Simulation summary

compound	space group	case	method	remark	result
CuAl2-type In2Cu	I4/mcm	-	PBEsol	-	lowest optical phonon at the zone centre (negative if imaginary) 72.74 cm⁻¹
SrMn2P2	P-3m1	on the lattice of CaMn2P2	r2SCAN	doubtful	lowest optical phonon at the zone centre (negative if imaginary) 140.1 cm⁻¹
VMo3	Immm, No. 71	-	HSE03	-	lowest optical phonon at the zone centre (negative if imaginary) 189.7 cm⁻¹
Fe3PtNi2	Cmmm, No. 65	-	r2SCAN	-	lowest optical phonon at the zone centre (negative if imaginary) 126.0 cm⁻¹
AgCu5	P4/mmm, No. 123	at p = 5 GPa	PET-MAD-S 1.6 (machine-learned potential)	-	lowest optical phonon at the zone centre (negative if imaginary) 88.42 cm⁻¹
NaLiSO4 (lithium sodium sulfate)	I-4, No. 82	lattice fixed to that of NaLiSeO4	MACE-MPA-0 (machine-learned potential)	-	lowest optical phonon at the zone centre (negative if imaginary) 109.2 cm⁻¹
wurtzite magnesium telluride	P6_3mc, No. 186	shear strain of +3% between the [11-20] and [1-100] directions	PBEsol	-	lowest optical phonon at the zone centre (negative if imaginary) 35.70 cm⁻¹; mean electronic relative permittivity 5.602; long-wavelength refractive index (mean over directions) 2.367
zinc-blende BeS	F-43m	+1% biaxial strain in the (110) plane	r2SCAN	-	lowest optical phonon at the zone centre (negative if imaginary) 543.5 cm⁻¹